Formula & Space group & System & Theory & Remark & Calculated electronic band gap [eV] & measured \\
\hline
NbCu2Zn3 & P4/mmm & - & GAM & - & 0.00 & - \\
RuSnSe & - & (010)-oriented film, ~9 Å thick, indexed on the ordered crystal's axes, outermost Se replaced by Te & hybrid DFT (HSE06) & - & 0.00 & - \\
Ca5Pd4Ag & P4/mmm & - & DFT (PBEsol) & - & 0.00 & - \\
(110)-oriented Mg5Rh4Pt surface & P4/mmm & 4.4 Å thick layer & hybrid DFT (HSE06) & - & 0.00 & - \\
MnFeCo20Ni2 & Amm2 & - & HSEsol & - & 0.00 & - \\
V4Rh5 & - & (100) film, about 8 Å thick ({110} on the underlying cubic axes) & rev-vdW-DF2 & - & 0.00 & - \\
(10-10)-oriented Mg4Au3In surface & R-3m & 5.4 Å thick layer & hybrid DFT (HSE06) & - & 0.00 & - \\
(0001)-oriented Ta5W2 surface & R-3m & 6.5 Å thick layer & hybrid DFT (HSE06) & - & 0.00 & - \\
ordered SnS1.5Se0.5 & P-1 & - & rVV10 & - & 0.44 & - \\
(11-20)-oriented FeCo3Ni2 surface & P3m1 & 6.1 Å thick layer & hybrid DFT (HSE06) & - & 0.00 & - \\
(010)-oriented Zr3Ir2NiZnAl2 surface & Amm2 & 18.3 Å thick layer & DFT (r2SCAN) & - & 0.00 & - \\
(100)-oriented Fe8Co2Si surface & C2/m & 13.7 Å thick layer & HSEsol & - & 0.00 & - \\
CsAsF4 & C2 & - & revTPSS & - & 4.93 & - \\
(11-20)-oriented Mg2CuAl surface & P63/mmc & 10.9 Å thick layer & HSEsol & - & 0.00 & - \\
(11-20)-oriented HfTaGaC surface & P-3m1 & 7.9 Å thick layer & hybrid DFT (HSE06) & - & 0.00 & - \\
(10-10)-oriented BaMgAu2Zn2 surface & P-3m1 & 3.9 Å thick layer & optB88-vdW & - & 0.00 & - \\
Ag2ZnSiS2Se2 & P1 & - & HSE12s & - & 1.99 & - \\
Zr2ZnIn & P4/mmm & - & hybrid DFT (HSE06) & - & 0.00 & - \\
CaRhZn & Pnma & - & hybrid DFT (HSE06) & - & 0.00 & - \\
(11-20)-oriented RbTlS surface & P3m1 & 4.3 Å thick layer & HISS & - & 2.72 & - \\
HfTiSnS6 & R3 & sheet, 1 layer & N12-SX & - & 1.41 & - \\
(001)-oriented PtPd8 surface & I4/mmm & 7.8 Å thick layer & hybrid DFT (HSE06) & - & 0.00 & - \\
Sc2Ni2Si & C2/c & (010) surface, 10.0 Å film & AM05 & - & 0.00 & - \\
(10-10)-oriented La3ZnAl3Si2 surface & P-62m & 18.7 Å thick layer & DFT (r2SCAN) & - & 0.00 & - \\
KCoCl3 & - & (10-10) film, about 12 Å thick (on the ordered crystal's own axes), with Na for the outermost K & DFT (r2SCAN) & doubtful: the gap is so narrow that the bands may be crossed or inverted & 0.14 & - \\
PbZnSeTe & P3m1 & freestanding sheet, N = 2 layers & HSEsol & - & 1.17 & - \\
Ni2Si & Pmmn & - & DFT (r2SCAN) & - & 0.00 & Ni2Si (Pnma): band gap = 0 eV (metallic, no gap) \\
InGa3Al2N6 & P31m & - & DFT (PBEsol) & - & 2.07 & - \\
HfVS2Se2 & Pm & - & HSE06+D3(BJ) & - & 0.00 & - \\
Mg2NiO3 & P-3m1 & (11-20) surface, 4.5 Å film & hybrid DFT (HSE06) & doubtful: the run may have ended in a false, metastable or unconverged electronic or spin state & 0.68 & - \\
FeAsTe & P21/c & - & mBEEF & - & 0.98 & - \\
TaCo2B4 & Immm & (001) surface, 6.2 Å film & hybrid DFT (HSE06) & - & 0.00 & - \\